compound  space group  case  method  WF [eV]
BEuPd$_3$ (111)  Pm-3m  -  r²SCAN+rVV10  4.0
V3GaC2  P63/mmc  (10-10) surface  GGA-PBEsol  4.3
Ni$_3$Sn$_4$ (112)  C2/m  non-spin-polarized  r²SCAN  4.4
Cd$_4$PdSr (100)  Cmcm  -  r²SCAN  3.5